DFT results

With r2SCAN+U, we obtain for Cu3O4 [Pm-3n] (remark: the magnetic order is undecided) a magnetization M of 0.01 μB/atom.
With optB86b-vdW, we obtain for BiGaO3 [I4/m, No. 87] a magnetization M of 0.00 μB/atom.